formula; case; functional; remark; result
an isolated pair of neutral Mg and Rb atoms; lowest electronic state found, relative to the separate atoms; scalar-relativistic PBE0; not checked against measurements; "interatomic potential at 1.8 Å 7.654 eV; interatomic potential at 2 Å 4.738 eV; interatomic potential at 2.2 Å 3.080 eV; interatomic potential at 2.4 Å 2.049 eV; interatomic potential at 2.6 Å 1.342 eV; interatomic potential at 2.8 Å 0.785 eV"
isolated neutral Al–Os diatomic system; lowest electronic state found, relative to the separate atoms; scalar-relativistic CCSD(T); "not checked against measurements; lacks spin-orbit coupling, which matters here"; "interatomic potential at 1.5 Å 11.72 eV; interatomic potential at 1.8 Å 0.766 eV; interatomic potential at 2 Å -1.505 eV; interatomic potential at 2.2 Å -2.369 eV"
an isolated pair of neutral K and Ba atoms; lowest electronic state found, relative to the separate atoms; scalar-relativistic LDA; not checked against measurements; "interatomic potential at 0.25 Å 10752.3 eV; interatomic potential at 0.3 Å 6959.9 eV; interatomic potential at 0.35 Å 4694.8 eV; interatomic potential at 0.4 Å 3303.3 eV; interatomic potential at 0.45 Å 2409.1 eV; interatomic potential at 0.5 Å 1796.5 eV"
isolated neutral P–Hf diatomic system; lowest electronic state found, relative to the separate atoms; scalar-relativistic PBE0; "not checked against measurements; lacks spin-orbit coupling, which matters here"; "interatomic potential at 0.9 Å 190.6 eV; interatomic potential at 1 Å 120.1 eV; interatomic potential at 1.1 Å 75.91 eV; interatomic potential at 1.2 Å 48.56 eV; interatomic potential at 1.3 Å 31.24 eV; interatomic potential at 1.4 Å 19.40 eV"
isolated neutral Fe–Te diatomic system; lowest electronic state found, relative to the separate atoms; scalar-relativistic r²SCAN; not checked against measurements; "interatomic potential at 0.3 Å 8463.0 eV; interatomic potential at 0.35 Å 5718.6 eV; interatomic potential at 0.4 Å 4001.1 eV; interatomic potential at 0.45 Å 2887.7 eV; interatomic potential at 0.5 Å 2081.2 eV; interatomic potential at 0.6 Å 1111.8 eV"
an isolated pair of neutral In and Sn atoms; lowest electronic state found, relative to the separate atoms; scalar-relativistic ωB97M-V; not checked against measurements; "interatomic potential at 1.4 Å 49.09 eV; interatomic potential at 1.5 Å 32.04 eV; interatomic potential at 1.6 Å 20.92 eV; interatomic potential at 1.8 Å 8.634 eV; interatomic potential at 2 Å 3.069 eV; interatomic potential at 2.2 Å 0.372 eV"
isolated neutral Pd–Sn diatomic system; lowest electronic state found, relative to the separate atoms; scalar-relativistic MP2; not checked against measurements; "interatomic potential at 0.7 Å 1067.0 eV; interatomic potential at 0.8 Å 636.8 eV; interatomic potential at 0.9 Å 399.9 eV; interatomic potential at 1 Å 257.5 eV; interatomic potential at 1.1 Å 167.7 eV; interatomic potential at 1.2 Å 108.6 eV"
isolated neutral Re–Au diatomic system; lowest electronic state found, relative to the separate atoms; scalar-relativistic Hartree-Fock; not checked against measurements; "interatomic potential at 0.45 Å 7787.4 eV; interatomic potential at 0.5 Å 5441.6 eV; interatomic potential at 0.6 Å 2777.1 eV; interatomic potential at 0.7 Å 1534.5 eV; interatomic potential at 0.8 Å 885.6 eV; interatomic potential at 0.9 Å 527.0 eV"
isolated neutral Tc–Cs diatomic system; lowest electronic state found, relative to the separate atoms; scalar-relativistic ωB97M-V; not checked against measurements; "interatomic potential at 0.8 Å 659.2 eV; interatomic potential at 0.9 Å 419.8 eV; interatomic potential at 1 Å 273.9 eV; interatomic potential at 1.1 Å 179.0 eV; interatomic potential at 1.2 Å 118.5 eV; interatomic potential at 1.3 Å 78.54 eV"
an isolated pair of neutral C and N atoms; lowest electronic state found, relative to the separate atoms; scalar-relativistic ωB97M-V; not checked against measurements; "interatomic potential at 0.25 Å 661.0 eV; interatomic potential at 0.3 Å 444.7 eV; interatomic potential at 0.35 Å 315.1 eV; interatomic potential at 0.4 Å 232.9 eV; interatomic potential at 0.45 Å 175.4 eV; interatomic potential at 0.5 Å 130.2 eV"
isolated neutral Si–Zr diatomic system; lowest electronic state found, relative to the separate atoms; scalar-relativistic r²SCAN; not checked against measurements; "interatomic potential at 0.2 Å 10367.8 eV; interatomic potential at 0.25 Å 6365.9 eV; interatomic potential at 0.3 Å 4147.5 eV; interatomic potential at 0.35 Å 2855.5 eV; interatomic potential at 0.4 Å 2057.2 eV; interatomic potential at 0.45 Å 1514.2 eV"
an isolated pair of neutral Mn and Re atoms; lowest electronic state found, relative to the separate atoms; scalar-relativistic PBE0; not checked against measurements; "interatomic potential at 0.7 Å 686.1 eV; interatomic potential at 0.8 Å 381.4 eV; interatomic potential at 0.9 Å 218.0 eV"
an isolated pair of neutral K and Re atoms; lowest electronic state found, relative to the separate atoms; scalar-relativistic LDA; not checked against measurements; "interatomic potential at 0.7 Å 610.8 eV; interatomic potential at 0.8 Å 365.2 eV; interatomic potential at 0.9 Å 223.0 eV"
isolated neutral N–Hg diatomic system; lowest electronic state found, relative to the separate atoms; scalar-relativistic Hartree-Fock; not checked against measurements; "interatomic potential at 1.1 Å 41.95 eV; interatomic potential at 1.2 Å 27.39 eV; interatomic potential at 1.3 Å 18.21 eV; interatomic potential at 1.4 Å 12.41 eV; interatomic potential at 1.5 Å 8.656 eV; interatomic potential at 1.6 Å 5.792 eV"
isolated neutral Sb–Lu diatomic system; lowest electronic state found, relative to the separate atoms; scalar-relativistic Hartree-Fock; not checked against measurements; "interatomic potential at 0.4 Å 8024.2 eV; interatomic potential at 0.45 Å 5512.7 eV; interatomic potential at 0.5 Å 3900.8 eV; interatomic potential at 0.6 Å 2111.9 eV; interatomic potential at 0.7 Å 1210.5 eV; interatomic potential at 0.8 Å 714.5 eV"
isolated neutral Be–C diatomic system; lowest electronic state found, relative to the separate atoms; scalar-relativistic MP2; not checked against measurements; "interatomic potential at 0.25 Å 425.6 eV; interatomic potential at 0.3 Å 284.0 eV; interatomic potential at 0.35 Å 196.0 eV; interatomic potential at 0.4 Å 139.8 eV; interatomic potential at 0.45 Å 102.8 eV; interatomic potential at 0.5 Å 77.94 eV"
isolated neutral Ni–Te diatomic system; lowest electronic state found, relative to the separate atoms; scalar-relativistic ωB97M-V; not checked against measurements; "interatomic potential at 0.7 Å 672.3 eV; interatomic potential at 0.8 Å 412.3 eV; interatomic potential at 0.9 Å 257.0 eV; interatomic potential at 1 Å 157.6 eV; interatomic potential at 1.1 Å 96.90 eV; interatomic potential at 1.2 Å 60.75 eV"
system of two uncharged Sb atoms in free space; lowest electronic state found, relative to the separate atoms; scalar-relativistic CCSD(T); not checked against measurements; "interatomic potential at 1.5 Å 35.75 eV; interatomic potential at 1.6 Å 23.18 eV; interatomic potential at 1.8 Å 8.453 eV; interatomic potential at 2 Å 1.453 eV; interatomic potential at 2.2 Å -1.597 eV; interatomic potential at 2.4 Å -2.620 eV"
isolated neutral Sr–Sn diatomic system; lowest electronic state found, relative to the separate atoms; scalar-relativistic Hartree-Fock; not checked against measurements; "interatomic potential at 0.3 Å 11172.6 eV; interatomic potential at 0.35 Å 7667.1 eV; interatomic potential at 0.4 Å 5335.8 eV; interatomic potential at 0.45 Å 3781.0 eV; interatomic potential at 0.5 Å 2771.9 eV; interatomic potential at 0.6 Å 1603.7 eV"
an isolated pair of neutral Fe and I atoms; lowest electronic state found, relative to the separate atoms; scalar-relativistic ωB97M-V; not checked against measurements; "interatomic potential at 0.3 Å 8572.6 eV; interatomic potential at 0.35 Å 5794.5 eV; interatomic potential at 0.4 Å 4059.4 eV; interatomic potential at 0.45 Å 2922.1 eV; interatomic potential at 0.5 Å 2098.7 eV; interatomic potential at 0.6 Å 1126.5 eV"
isolated neutral Si–Zn diatomic system; lowest electronic state found, relative to the separate atoms; scalar-relativistic LDA; not checked against measurements; "interatomic potential at 1.8 Å 0.363 eV; interatomic potential at 2 Å -0.950 eV; interatomic potential at 2.2 Å -1.358 eV"
isolated neutral As–Pd diatomic system; lowest electronic state found, relative to the separate atoms; scalar-relativistic MP2; not checked against measurements; "interatomic potential at 0.45 Å 3165.7 eV; interatomic potential at 0.5 Å 2249.4 eV; interatomic potential at 0.6 Å 1205.2 eV; interatomic potential at 0.7 Å 704.5 eV; interatomic potential at 0.8 Å 433.7 eV; interatomic potential at 0.9 Å 272.3 eV"
isolated neutral Na–Se diatomic system; lowest electronic state found, relative to the separate atoms; scalar-relativistic Hartree-Fock; not checked against measurements; "interatomic potential at 0.2 Å 7184.7 eV; interatomic potential at 0.25 Å 4551.2 eV; interatomic potential at 0.3 Å 2985.9 eV; interatomic potential at 0.35 Å 2027.9 eV; interatomic potential at 0.4 Å 1421.1 eV; interatomic potential at 0.45 Å 1028.1 eV"
isolated neutral Ar–I diatomic system; lowest electronic state found, relative to the separate atoms; scalar-relativistic CCSD(T); not checked against measurements; "interatomic potential at 2.6 Å 0.751 eV; interatomic potential at 2.8 Å 0.351 eV; interatomic potential at 3 Å 0.149 eV; interatomic potential at 3.25 Å 0.034 eV; interatomic potential at 3.5 Å -0.009 eV"
isolated neutral Mg–Se diatomic system; lowest electronic state found, relative to the separate atoms; scalar-relativistic Hartree-Fock; not checked against measurements; "interatomic potential at 0.2 Å 7828.3 eV; interatomic potential at 0.25 Å 4922.8 eV; interatomic potential at 0.3 Å 3225.9 eV; interatomic potential at 0.35 Å 2187.2 eV; interatomic potential at 0.4 Å 1534.9 eV; interatomic potential at 0.45 Å 1115.1 eV"
isolated neutral N–Tl diatomic system; lowest electronic state found, relative to the separate atoms; scalar-relativistic PBE0; not checked against measurements; "interatomic potential at 0.5 Å 901.6 eV; interatomic potential at 0.6 Å 501.4 eV; interatomic potential at 0.7 Å 288.3 eV"
isolated neutral Zn–Tl diatomic system; lowest electronic state found, relative to the separate atoms; scalar-relativistic CCSD(T); not checked against measurements; "interatomic potential at 0.8 Å 519.7 eV; interatomic potential at 0.9 Å 323.4 eV; interatomic potential at 1 Å 206.2 eV"
isolated neutral Ti–La diatomic system; lowest electronic state found, relative to the separate atoms; scalar-relativistic MP2; not checked against measurements; "interatomic potential at 0.9 Å 252.0 eV; interatomic potential at 1 Å 160.5 eV; interatomic potential at 1.1 Å 103.3 eV; interatomic potential at 1.2 Å 67.66 eV; interatomic potential at 1.3 Å 43.89 eV; interatomic potential at 1.4 Å 27.37 eV"
isolated neutral In–Te diatomic system; lowest electronic state found, relative to the separate atoms; scalar-relativistic LDA; not checked against measurements; "interatomic potential at 0.35 Å 9355.0 eV; interatomic potential at 0.4 Å 6518.9 eV; interatomic potential at 0.45 Å 4734.6 eV; interatomic potential at 0.5 Å 3514.5 eV; interatomic potential at 0.6 Å 1990.3 eV; interatomic potential at 0.7 Å 1158.0 eV"
isolated neutral S–Mn diatomic system; lowest electronic state found, relative to the separate atoms; scalar-relativistic r²SCAN; not checked against measurements; interatomic potential at 1.8 Å -2.987 eV
isolated neutral Li–In diatomic system; lowest electronic state found, relative to the separate atoms; scalar-relativistic ωB97M-V; not checked against measurements; "interatomic potential at 0.35 Å 863.0 eV; interatomic potential at 0.4 Å 609.6 eV; interatomic potential at 0.45 Å 444.3 eV; interatomic potential at 0.5 Å 333.3 eV; interatomic potential at 0.6 Å 200.6 eV; interatomic potential at 0.7 Å 125.8 eV"
isolated neutral Cl–Y diatomic system; lowest electronic state found, relative to the separate atoms; scalar-relativistic Hartree-Fock; not checked against measurements; "interatomic potential at 0.5 Å 1256.1 eV; interatomic potential at 0.6 Å 722.1 eV; interatomic potential at 0.7 Å 453.7 eV; interatomic potential at 0.8 Å 299.0 eV; interatomic potential at 0.9 Å 199.1 eV; interatomic potential at 1 Å 130.9 eV"